First-principles data

1. tetragonal SrMnSn (P4/nmm): r2SCAN modulus of rigidity (G) 30.3 GPa, E-modulus 73.5 GPa, Poisson's ratio 0.21, mass density 5.15 g/cm3, modulus of hydrostatic compression 42.4 GPa, universal anisotropy factor AU 0.29
2. triclinic K2AgPbF8 (P-1): HSE06 highest Ag on-site moment magnitude within atom-centered spheres 0.57 μB, highest F on-site moment magnitude within atom-centered spheres 0.11 μB
3. orthorhombic V12AuGa3 (Pmmm): r2SCAN C44 65.5 GPa, C55 66.4 GPa, C66 61.5 GPa
4. monoclinic KCe2Ag3S6 (C2/m): r²SCAN+rVV10 shifted to the HSE06 gap computed blueshift of the absorption onset from the bandgap 0.24 eV, photon energy hν at the 10 per micron onset of direct absorption 1.72 eV, α at 589 nm (direct transitions only) 23 per μm, ideal solar cell efficiency for a 0.5 μm thick absorber with direct absorption only 26.0 %
5. Mg4ScS5 (I4/mmm): r2SCAN L* 42, redness (a*) 0.00, b* value -8, CIELAB chroma C* 8
6. tetragonal Sc8Al (I4/mmm): r2SCAN average Bader volume per Sc atom 21.0 Å^3, average Bader volume per Al atom 37.4 Å^3
7. rhombohedral SrSi(BO3)2 (R-3): r2SCAN hull distance 85 meV per atom, cohesive energy Ec 6.48 eV/atom, mass density 3.81 g/cm3
8. CsH2PO4 (P21/c): r2SCAN mean Bader charge on cesium atoms 0.92 e, mean Bader charge on hydrogen atoms 0.67 e, mean Bader charge on phosphorus atoms 3.87 e, mean Bader charge on oxygen atoms -1.53 e
9. orthorhombic Cs2RbNpO5 (Immm): r2SCAN mean Bader charge on cesium atoms 0.85 e, mean Bader charge on rubidium atoms 0.88 e, mean Bader charge on neptunium atoms 2.89 e, mean Bader charge on oxygen atoms -1.09 e
10. PuSbTe (P4/nmm): r²SCAN+rVV10 DOS(EF) 0.17 per eV per atom
11. orthorhombic Rh3PdSn2 (Pmc21): r2SCAN bandwidth of hyperbolic dispersion 0.00 eV, ⟨ε2^inter⟩ (800–2500 nm) 47
12. orthorhombic Ti5AuZn6 (Immm): r2SCAN saturation magnetisation μ_0M_s 0.062 T, DOS spin polarization at EF 3 %
13. triclinic CdGaF5·7H2O (P-1): r²SCAN+rVV10 shifted to the HSE06 gap refractive index at 589 nm in a direction 11° from the a axis 1.45, index of refraction at 589 nm for light polarized 33° from the c-axis 1.45, n (λ = 589 nm, E at 52° to b) 1.47
14. GdCrTeO6 (P-31c): r²SCAN+U average Bader volume per Gd atom 15.0 Å^3, average Bader volume per Cr atom 7.7 Å^3, average Bader volume per Te atom 8.4 Å^3, average Bader volume per O atom 13.7 Å^3
15. tetragonal Pd5GeBi (P4/mmm): r2SCAN E_f -0.37 eV/atom
16. tetragonal YRu2Ga2B (P4/mmm): r2SCAN E_f -0.66 eV/atom